Simulation summary

Compound & Symmetry & System & Method & Remark & Result & experimental value \\
\hline
Co$_2$SiGe$_2$ & P$\bar{3}$m1 & - & LDA & - & volume 12.5 Å³/atom & - \\
molybdenum monoarsenide (MoAs) & P$\bar{6}$m2 & -3% strain applied along the [0001] axis & r2SCAN & - & lattice constant a 3.387 Å; lattice constant c 3.223 Å; density 8.860 g/cm³; mean distance to the nearest neighbour 2.534 Å; shortest distance from As to its first shell of neighbours 2.534 Å; longest distance from As to its first shell of neighbours 2.534 Å & - \\
beta-cobalt pyroarsenate & - & P = 15 GPa & PBEsol & - & lowest optical phonon at the zone centre (negative if imaginary) -122.8 cm⁻¹ & - \\
ordered TiTa$_{0.5}$Nb$_{0.5}$C$_2$ & Pmm2 & - & PBEsol & without LO-TO splitting & highest zone-center phonon frequency 668 cm-1 & - \\
lead selenide (PbSe) & R$\bar{3}$m & - & PBEsol & - & lattice constant a 4.316 Å; lattice constant c 10.58 Å; density 8.354 g/cm³; mean distance to the nearest neighbour 3.052 Å; mean distance from Pb to its 6 nearest neighbours 3.052 Å & PbSe (clausthalite, cubic, Fm-3m): density = 8.1 g/cm³ (single crystal) \\
AlB$_2$P$_2$As & Imm2 & - & r2SCAN & - & mean electron effective mass 0.32 m_e & - \\
Zr$_4$PdAu & P4/mmm & - & BEEF-vdW & - & bulk modulus 118 GPa & - \\
KLaZr$_2$O$_6$ & P4/mmm & - & r2SCAN & - & formation energy -3.54 eV/atom & - \\